DFT results

Crystal & Symmetry & Theory & Remark & ΔHf [eV per atom] \\
\hline
Au3Sb4Sn2 & P-3m1 & DFT (PBE) & doubtful: it includes the strain energy of another functional's geometry & 0.0 \\
TiZrSrBaO6 & #47 & SCAN & doubtful: it includes the strain energy of another functional's geometry & -3.6 \\
SnCu3Ni3Li & #38 & MS2 & doubtful: it includes the strain energy of another functional's geometry & 0.0 \\
KLaSn2O6 & I-42m & SevenNet-l3i5 (machine-learned potential) & - & -2.1 \\
VLi5O4F & #8 & PBE+U & - & -2.5 \\
PbSiGe2 & #156 & r2SCAN+rVV10 & doubtful: it includes the strain energy of another functional's geometry & 0.3 \\
GeSn4S2Te3 & I4mm & DFT (PBEsol) & - & -0.3 \\
MgGeO2 & #12 & vdW-DF-cx & doubtful: it includes the strain energy of another functional's geometry & -2.0 \\
L12 PtFe3 & #221 & DFT (PBEsol) & - & 0.0 \\
PtNiCu6 & P4/mmm & BLYP & doubtful: it includes the strain energy of another functional's geometry & 0.0 \\
ordered Ga0.5Al0.5N & #8 & DFT (PBE) & - & -0.9 \\
In2GaP3 & Imm2 & DFT (r2SCAN) & doubtful: it includes the strain energy of another functional's geometry & -0.4 \\
AgAs2 & #140 & DFT (PBEsol) & doubtful: it includes the strain energy of another functional's geometry & 0.3 \\
MgGeN2 & #166 & PBE+D2 & doubtful: it includes the strain energy of another functional's geometry & -0.5 \\
Hf3SrO6 & #123 & DFT (PBEsol) & - & -2.8 \\
Cs2Pb2Cl3Br3 & P-4m2 & PET-OMat-S (machine-learned potential) & - & -1.6 \\